Computed values

Crystal & Case & Method & Remark & Result \\
\hline
GaN(10-10)-supported Mn_5 cluster (bare support) & lowest heaped or upright form & r2SCAN+rVV10 & - & shortest Mn-Mn bond length in the cluster 2.54 Å; shortest bond length to surface N 1.94 Å; net atomic charge summed over the cluster, Bader method 1.73 e; Hirshfeld-partitioned net spin moment on the supported cluster 4.2 μB; energy to detach the cluster from the support with its shape held frozen (positive if bound) 8.56 eV \\
4-atom manganese cluster on the (110) surface of tungsten & lowest flat-lying form & r2SCAN+rVV10 & - & shortest Mn-Mn bond length in the cluster 2.77 Å; shortest bond length to surface W 2.56 Å; net atomic charge summed over the cluster, Bader method 0.91 e; Hirshfeld-partitioned net spin moment on the supported cluster 0.0 μB; energy to detach the cluster from the support with its shape held frozen (positive if bound) 11.60 eV \\
Mn2 cluster adsorbed on graphene & lowest flat-lying form & r2SCAN+rVV10 & - & shortest Mn-Mn bond length in the cluster 2.84 Å; shortest bond length to surface C 2.53 Å; net atomic charge summed over the cluster, Bader method 0.76 e; Hirshfeld-partitioned net spin moment on the supported cluster 10.5 μB; energy to detach the cluster from the support with its shape held frozen (positive if bound) 1.09 eV \\
cluster of 6 Mn atoms on a MoS$_{2}$ monolayer & lowest heaped or upright form & r2SCAN+rVV10 & - & shortest Mn-Mn bond length in the cluster 2.51 Å; shortest bond length to surface S 2.19 Å; net atomic charge summed over the cluster, Bader method 2.68 e; Hirshfeld-partitioned net spin moment on the supported cluster 2.6 μB; energy to detach the cluster from the support with its shape held frozen (positive if bound) 4.30 eV \\
m-HfO$_{2}$(-111)-supported Mn_4 cluster (bare support) & lowest heaped or upright form & r2SCAN+rVV10 & its magnetic state differs between methods & shortest Mn-Mn bond length in the cluster 2.49 Å; shortest bond length to surface O 1.92 Å; net atomic charge summed over the cluster, Bader method 0.73 e; Hirshfeld-partitioned net spin moment on the supported cluster 18.0 μB; energy to detach the cluster from the support with its shape held frozen (positive if bound) 4.86 eV \\
TiN(100)-supported Mn_5 cluster (bare support) & lowest heaped or upright form & r2SCAN+rVV10 & - & shortest Mn-Mn bond length in the cluster 2.62 Å; shortest bond length to surface N 1.98 Å; net atomic charge summed over the cluster, Bader method 0.52 e; Hirshfeld-partitioned net spin moment on the supported cluster 12.6 μB; energy to detach the cluster from the support with its shape held frozen (positive if bound) 7.26 eV \\